{"compound": "monoclinic HfO2", "space_group": "P2_1/c", "system": "tungsten–strontium complex (W_Hf–Sr_Hf), charge -2, spin 1, about C1 symmetry, nucleus: Hf with 7 O at 2.06 to 2.26 Å, 3.4 Å from the atom with the most spin", "method": "PBEsol on HSE06 geometries", "Voronoi atomic spin population ρ [electrons]": 0.009}
{"compound": "4H-SiC", "space_group": "P63mc", "system": "S on C's site next to interstitial F, 4H polytype, charge 0, spin 1/2, on the hexagonal site of C, about Cs symmetry, nucleus: Si with 4 C at 1.88 to 1.89 Å, 2.73 Å from the atom with the most spin", "method": "r²SCAN on HSE06 geometries", "remark": "probably depends on the cell's size", "Voronoi atomic spin population ρ [electrons]": 0.052}